Simulation summary

crystal & space group & system & functional & ionization potential [eV] \\
\hline
RbMoO2(AsO4) & #70 & (1 1 1) surface plane & r²SCAN & 7.14 \\
CaAl2O4 & Pna21 & (110) surface & r²SCAN & 5.86 \\